Calculated properties

Formula; Case; Theory; Remark; Result
SiCl3CH3 adsorbed on Si-terminated IrSi(011) (axes b < a < c); -; detailed balance with unit sticking on r2SCAN+rVV10//rev-vdW-DF2; the same calculation in rev-vdW-DF2 missed its lab check on binding energies; "common logarithm of the desorption rate coefficient k_des in s⁻¹ at 200 °C 10.6; common logarithm of the desorption rate coefficient k_des in s⁻¹ at 300 °C 11.4; common logarithm of the desorption rate coefficient k_des in s⁻¹ at 400 °C 12.0"
an isolated pair of neutral Co and Sn atoms; lowest electronic state found, relative to the separate atoms; scalar-relativistic MP2; "not checked against measurements; less sure, as one determinant describes the pair poorly"; "interaction potential at an internuclear distance of 1.2 Å 63.19 eV; interaction potential at an internuclear distance of 2 Å 0.963 eV; interaction potential at an internuclear distance of 2.2 Å -1.182 eV"
amorphous SiO2 with 4.1 OH per nm²; "N atom (in a molecule with no bond to the surface; bonded to 2 C and Si; accepting an H bond from O) of intact adsorbed SiMe3(NEt2), coverage 0.69 per nm²"; PBEsol ΔSCF on r2SCAN+rVV10 geometries; "not checked against measurements; one small patch, and a learned potential made the glass; the surface is metastable, as it has a lower form; at best metastable, as a reacted form is lower"; core-level N 1s binding-energy shift (relative to N bonded to 2 C and Si in gaseous SiMe3(NEt2)) 0.89 eV
bare Ru(0001) slab; "reaction Hf(NMe2)4 → C8H23HfN4* + H* (by C-H scission; Hf(NMe2)4 = tetrakis(dimethylamido)hafnium) at a full inhibitor layer of pivalic acid (bound by tBuCOOH → C5H9O2* + ½ H2; 3.8 per nm²), less one molecule per cell,, 1.57 nm² cell"; optB88-vdW//r2SCAN+rVV10; "not checked against measurements; the inhibitors move aside, over an unknown barrier"; "E_TS relative to the separated reactants -0.41 eV; activation barrier from the adsorbed state 0.86 eV; E_TS(inhibited) − E_TS(uninhibited), each at its best site 2.32 eV; ΔE_r for forming the adsorbed products from the non-interacting reactants -0.62 eV"
reaction Mo(EtCp)2* → Mo(cyclo[C(CHCH3)CHCHCHCH])(EtCp)* + H* on Mo(110); -; rev-vdW-DF2; -; "TS C···H distance (bond cleavage) 1.57 Å; ν_imag of the transition state (magnitude, slab frozen) 911 cm⁻¹; net QTAIM charge on the adsorbate in the transition state -1.41 e; change in forward activation energy on including zero-point energy -0.13 eV"
otherwise H-saturated Si(110); reaction Si3H8(g) → Si2H5* + SiH3* (dissociative adsorption) at two bonded surface atoms (bare Si and bare Si), 1.25 nm² cell; r2SCAN+rVV10; "this method missed its lab check on barriers; a lower path may exist"; "activation energy from the adsorbed state 0.41 eV; E_TS relative to separated reactants -0.21 eV; energy barrier of the reverse step 2.34 eV; overall reaction barrier, maximum energy rise from any state to a subsequent state 0.41 eV"
glassy InGaZnO4; "O atom (bonded to 2 Ga and 2 Zn; 2.43 Å from the defect) at interstitial H (charge -1; as H on metal; nearest metals Zn at 1.7 Å, Ga at 1.8 Å, Zn at 2.7 Å, Ga at 2.9 Å and Zn at 3.0 Å)"; r2SCAN meta-GGA; "not checked against measurements; a learned potential made the glass; usually not the lowest form at this charge; without the cell's charged background, about 0.2 eV higher per unit of positive charge; with the core hole its sign may differ"; "O 1s binding energy shift in the initial-state approximation, relative to the O mean in the pristine film -0.13 eV; initial-state contribution to the O 1s binding energy shift, referenced to the same atom with no defect present -0.38 eV"
C2H4 adsorbed on fluorinated monoclinic HfO2(001) with 7.6 bridging F per nm²; coverage 0.95 per nm², intact; HSE06-D3//r2SCAN+rVV10; "not checked against measurements; one of several forms of this termination; the surface is metastable, as it has a lower form"; ΔE_ads (negative means binding) -0.64 eV